First-principles data

Compound & Symmetry & Method & Energy of formation [eV per atom] \\
\hline
Zr$_{2}$PtNiSi$_{4}$ & Pm, no. 6 & PET-OMat-S (machine-learned potential) & -0.5 \\
Ag4SeF2 & P2/m & r²SCAN & -0.7 \\
NbPtAg$_{3}$Pd & P1, no. 1 & r²SCAN & -0.1 \\
RhAgPtAl$_{5}$ & P3m1, no. 156 & r²SCAN & -0.6 \\